Nd2Pt2O7 in Fd-3m / hybrid DFT (HSE06) (remark: 4f levels left out) / theoretical least direct gap 3.14 eV / theoretical band gap with spin-orbit coupling 2.60 eV / theoretical least direct gap with spin-orbit coupling 2.86 eV
CaSrZn4 in Imm2, #44 / DFT (r2SCAN) / nearest neighbours (Zn–Zn) 2.65 Å / nearest neighbours (Ca–Zn) 3.12 Å / nearest neighbours (Sr–Zn) 3.17 Å